Calculated properties

NH2/NH-terminated β-Si3N4(0001) (6.0 NH2 nm⁻², 6.0 NH nm⁻²), band of the Mo-N stretch of N bonded to Mo and Si (mixed with the twist of NH2 bonded to two Si; Si-N stretch of N bonded to Mo and Si; one mode per cell) at the reacting site after the step N-H* + MoCl5 → N-MoCl4* + HCl, 1.5 nm² cell; rev-vdW-DF2 (remark: such values missed their lab check in r2SCAN+rVV10; other bonds also changed, which the equation doesn't show; the product may have lower forms); harm. freq. 1059 cm⁻¹
cubic InP (space group F-43m), H(i)-Se(P) pair, charge 0, C3v symmetry, further mode above the host's phonon bands: the 2nd highest of 3, largest on a P with 4 In and 1 H as neighbours; r2SCAN; harm. freq. 354 cm⁻¹